Calculated properties

crystal, symmetry, system, method, result
HfPtGa, P-6m2, -, DFT-PBEsol, density of states within about 0.4 eV of the Fermi level 0.574 states/eV per atom; shear modulus (Hill average) 74.83 GPa; Young's modulus (Hill average) 195.8 GPa; elastic constant C11 329.8 GPa; elastic constant C12 151.6 GPa; elastic constant C13 117.3 GPa
Sc2HfCu, P4/mmm, +1% uniaxial strain along [001], MACE-MPA-0 (machine-learned potential), "energy relative to the unstrained cell 0.382 meV/atom; uniaxial stress, positive in tension 0.610 GPa"
POCl, P4/nmm, -, r²SCAN+D3(BJ), formation energy -0.6 eV/atom
W3Mo6Mn2Cr, Imm2, -, DFT-HSE06, formation energy 0.5 eV/atom